## AlK₃As₂ [P1̄], oxygen-on-arsenic substitution (OAs), most favourable growth environment for this defect, position 2i, (x, y, z) = (0.37, 0.28, 0.65)
r2SCAN+rVV10 with HSE06 band edges results
remark: further charges may be stable
midgap formation energy: 0.66 eV

## La₂SiO₄Se [Pbcm], fluorine-on-oxygen substitution (FO), 8e (0.23, 0.58, 0.03), under optimal growth conditions for forming this defect
r2SCAN with HSE06 band edges results
ΔEf(q = +1) with the Fermi energy at the VBM: -0.28 eV
ΔEf(q = -1) with the Fermi energy at the VBM: 4.67 eV